Computed values

Crystal  Symmetry  System  Method  Remark  Result  measured
kesterite CZTSe  #82  -  r2SCAN + SOC  The undoped crystal's own electrons and holes change the coefficient by 10 μV/K or more up to 10¹⁹ per cm³ at 300 K, up to 10²⁰ at 600 K and up to 10²⁰ at 900 K, and the second set's often at heavier doping and lower temperature too. Those values, of which some even have their sign reversed, hang on the gap, and on giving electrons and holes the same relaxation time. r2SCAN usually makes a gap too narrow. HSE06 gives these bands a gap of 0.75 eV  σaa/τ at zero doping and T = 300 K 0.27 ×10¹⁸ per Ω m s; σaa/τ at zero doping and T = 600 K 1.1 ×10¹⁸ per Ω m s; σaa/τ at zero doping and T = 900 K 2.5 ×10¹⁸ per Ω m s; σcc/τ at zero doping and T = 300 K 0.29 ×10¹⁸ per Ω m s; σcc/τ at zero doping and T = 600 K 1.1 ×10¹⁸ per Ω m s; σcc/τ at zero doping and T = 900 K 2.3 ×10¹⁸ per Ω m s  -
monoclinic B8O  #8  holes in the valence band  r2SCAN + SOC  -  thermoelectric power (TEP) at 600 K with doping of 1e+18 per cubic centimetre 542 μV/K; thermoelectric power (TEP) at 600 K with doping of 1e+19 per cubic centimetre 348 μV/K; thermoelectric power (TEP) at 600 K with doping of 1e+20 per cubic centimetre 188 μV/K; thermoelectric power (TEP) at 600 K with doping of 1e+21 per cubic centimetre 131 μV/K  -
BiAl2S4  P4/nnc  at 300 K  r2SCAN  -  phonon thermal conductivity in the a direction inside one 100 nm grain 2.0 W/(m K); intragrain lattice thermal conductivity along b for a grain size of 100 nm 2.0 W/(m K); κL along c in a single 100 nm grain 5.3 W/(m K)  -
tetragonal ULaO2Cl2  #99  T/K = 300  r2SCAN+U  -  median group velocity of heat-carrying phonons along the direction of lowest thermal conductivity 1.6 km s⁻¹; median relaxation time of heat-carrying phonons along the lowest-κ direction 11 ps  -
tetragonal Ti3PtSr4O12  #83  -  r2SCAN + SOC  The undoped crystal's own electrons and holes change the coefficient by 10 μV/K or more up to 10¹⁸ per cm³ at 900 K, and the second set's often at heavier doping and lower temperature too. Those values hang on the gap, and on giving electrons and holes the same relaxation time. r2SCAN usually makes a gap too narrow. HSE06 gives these bands a gap of 2.66 eV  intrinsic Seebeck coefficient along the a axis at 900 K -702 μV/K; thermoelectric power of the undoped crystal parallel to the c axis at 900 K -581 μV/K  -
LiMn(CO3)2  P-1  -  r2SCAN+U  -  isochoric specific heat capacity (298 K) 0.833 J/(g K)  -
γ-nickel orthosilicate  -  -  PBEsol+U  -  static dielectric constant 9  Ni2SiO4 (olivine, Pnma): static permittivity = 7.04 (ceramic, microwave frequency, 95.7% dense, Hakki-Coleman resonator)
orthorhombic CdBa2S3  #62  -  r2SCAN+rVV10  -  average frequency weighted by the Ba partial VDOS 88 cm^-1; average frequency weighted by the Cd partial VDOS 108 cm^-1; average frequency weighted by the S partial VDOS 203 cm^-1  -
La4N2Te3  C2/m  at 300 K  r2SCAN+rVV10  -  phonon thermal conductivity in the a direction inside one 100 nm grain 0.86 W/(m K); intragrain lattice thermal conductivity along b for a grain size of 100 nm 2.7 W/(m K); κL along c in a single 100 nm grain 1.1 W/(m K)  -
tetragonal copper magnesium tin sulfide  #121  -  HSE06 + SOC  -  intrinsic thermopower at 900 K with a scattering rate proportional to the density of states -804 μV/K  -
C15 Laves phase Pd2Ba  #227  -  HSE06 + SOC  -  ratio of electrical conductivity to relaxation time at 300 K without doping 86 ×10¹⁸ per Ω m s; ratio of electrical conductivity to relaxation time at 600 K without doping 88 ×10¹⁸ per Ω m s; ratio of electrical conductivity to relaxation time at 900 K without doping 92 ×10¹⁸ per Ω m s  -
Sr7Hf(BO3)6  R-3  -  r2SCAN  -  isochoric specific heat capacity (298 K) 0.479 J/(g K)  -
Tl3(CO3)F  P63/m  -  r2SCAN  -  energy above the hull (EAH) 6 meV/atom; cohesive energy of the solid 4.29 eV/atom; theoretical density 7.82 g/cc; spin-orbit-corrected formation energy per atom -1.320 eV/atom  -
kieserite-type ZnSeO4·H2O  -  -  r2SCAN  -  isochoric specific heat capacity (298 K) 0.619 J/(g K)  -
monoclinic CdMg2Te3  #9  T/K = 300  r2SCAN+rVV10  -  lattice contribution to the thermal conductivity 4.5 W/(m K); kL (no isotope scattering) 4.6 W/(m K); lattice thermal conductivity including grain-boundary scattering (100 nm grains) 2.0 W/(m K); lattice thermal diffusivity αL 3.8 mm²/s; volumetric heat capacity at constant volume 1.17 MJ/(m³ K); specific-heat-weighted anharmonic phonon linewidth in percent of frequency 1.2  -
monoclinic In2Ag2GeS6  #9  -  r2SCAN  signs depend on the cell's orientation  piezoelectric polarisation per unit strain, e31 0.02 C/m²; piezoelectric polarisation per unit strain, e32 0.06 C/m²; piezoelectric polarisation per unit strain, e33 -0.37 C/m²; piezoelectric polarisation per unit strain, e35 -0.12 C/m²  -